Calculated properties

Compound  Space group  Case  Theory  Remark  Result
zinc tin phosphide  R3m, rhombohedral  at the lattice parameters of ZnSnAs2  GGA-PBEsol  -  min. optical phonon freq. at Γ (imag. as negative) 65.22 1/cm
LiNbRhTl  F-43m  -  GGA-PBEsol  -  min. optical phonon freq. at Γ (imag. as negative) 154.1 1/cm; average lattice thermal conductivity at 300 K 8.553 W m-1 K-1; mean κ_lat of the monoisotopic crystal at T = 300 K 8.587 W m-1 K-1; Δn (n_e − n_o) 0.000
lead diselenide  Pa-3, cubic  biaxially strained by -1.2% in the (111) plane  HSE06 hybrid DFT  -  min. optical phonon freq. at Γ (imag. as negative) 14.21 1/cm
Sr2AsI  R-3m  +3% uniaxial strain along [1-100]  HSE06 hybrid DFT  -  min. optical phonon freq. at Γ (imag. as negative) 47.88 1/cm
As1 B4 N2 P1  P3m1, trigonal  sheared by +0.75% between the [11-20] and [0001] axes  GFN1-xTB (tight binding)  -  min. optical phonon freq. at Γ (imag. as negative) 127.5 1/cm
HfNi5 intermetallic  Cmmm, orthorhombic  -  r2SCAN meta-GGA  -  min. optical phonon freq. at Γ (imag. as negative) 128.8 1/cm
As1 Ga5 N4  I-4m2, tetragonal  -  r2SCAN meta-GGA  -  min. optical phonon freq. at Γ (imag. as negative) 77.53 1/cm
HfZrO4  Cmmm  at 6 GPa  GGA-PBEsol  -  min. optical phonon freq. at Γ (imag. as negative) 82.08 1/cm; average lattice thermal conductivity at 300 K 19.39 W m-1 K-1; mean κ_lat of the monoisotopic crystal at T = 300 K 19.56 W m-1 K-1
HfAlSi  P3212  -  GGA-PBEsol  -  min. optical phonon freq. at Γ (imag. as negative) 58.09 1/cm
rubidium magnesium antimonide RbMgSb  P4/nmm, tetragonal  -  r2SCAN meta-GGA  -  min. optical phonon freq. at Γ (imag. as negative) 63.47 1/cm; average lattice thermal conductivity at 300 K 3.116 W m-1 K-1; κ_L perpendicular to c at 300 K 3.972 W m-1 K-1; κ_ph ∥ c at 300 K 1.404 W m-1 K-1; mean κ_lat of the monoisotopic crystal at T = 300 K 3.184 W m-1 K-1
cesium rubidium bismuth fluoride CsRbBi2F8  C2, monoclinic  -  r2SCAN meta-GGA  -  min. optical phonon freq. at Γ (imag. as negative) -53.53 1/cm; mean electronic dielectric constant ε_∞ 2.612; n_avg (long-wavelength limit, mean over directions) 1.616
Na2 O6 Te1 Ti1  R3, rhombohedral  biaxially strained by -2.4% in the (0001) plane  HSE06 hybrid DFT  -  min. optical phonon freq. at Γ (imag. as negative) 162.3 1/cm
AgInTe2  I-42d  +2.25% uniaxial strain along [110]  PET-MAD-S 1.6 (machine-learned potential)  -  min. optical phonon freq. at Γ (imag. as negative) 29.68 1/cm
lithium copper titanium sulfide Li2Cu2TiS4  I-42m, tetragonal  -  HISS  -  min. optical phonon freq. at Γ (imag. as negative) 82.23 1/cm
TiCoCuGa intermetallic  F-43m, cubic  4 GPa  r2SCAN meta-GGA  -  min. optical phonon freq. at Γ (imag. as negative) 136.5 1/cm
Br3 Cl1 Cs1 Cu2 Tl1  P1, triclinic  biaxially strained by -2.4% in the (001) plane  GGA-PBEsol  -  min. optical phonon freq. at Γ (imag. as negative) 16.66 1/cm; mean electronic dielectric constant ε_∞ 3.893; n_avg (long-wavelength limit, mean over directions) 1.973
Ba1 Br1 Cl1 H4 O2  Cm, monoclinic  -  GGA-PBEsol  -  min. optical phonon freq. at Γ (imag. as negative) 27.16 1/cm; mean electronic dielectric constant ε_∞ 2.276; n_avg (long-wavelength limit, mean over directions) 1.509
L12 FeCu3  Pm-3m, cubic  -  rVV10  not the ground state  min. optical phonon freq. at Γ (imag. as negative) 156.2 1/cm
Be2 S1 Se1  P-4m2, tetragonal  -  r2SCAN meta-GGA  -  min. optical phonon freq. at Γ (imag. as negative) 192.6 1/cm; average lattice thermal conductivity at 300 K 78.48 W m-1 K-1; κ_L perpendicular to c at 300 K 86.12 W m-1 K-1; κ_ph ∥ c at 300 K 63.20 W m-1 K-1; mean κ_lat of the monoisotopic crystal at T = 300 K 100.3 W m-1 K-1
NiBi2  C2/m  -  GGA-PBEsol  -  min. optical phonon freq. at Γ (imag. as negative) 58.12 1/cm
Mg3CdO4  Pmmm  +0.75% uniaxial strain along [100]  r²SCAN+D3(BJ)  -  min. optical phonon freq. at Γ (imag. as negative) 121.7 1/cm; mean electronic dielectric constant ε_∞ 3.559; n_avg (long-wavelength limit, mean over directions) 1.887
iron cobalt palladium nitride FeCo2PdN  P4/mmm, tetragonal  sheared by +2.25% between the [110] and [001] axes  r2SCAN meta-GGA  -  min. optical phonon freq. at Γ (imag. as negative) 154.6 1/cm
hafnium iron nickel silicide HfFeNiSi2  I-4m2, tetragonal  -2.4% strain along the [001] axis, no transverse cell relaxation  GGA-PBEsol  -  min. optical phonon freq. at Γ (imag. as negative) 143.4 1/cm
cinnabar (HgS)  P3221  +2% biaxial strain in the (0001) plane  r²SCAN+D3(BJ)  -  min. optical phonon freq. at Γ (imag. as negative) 36.91 1/cm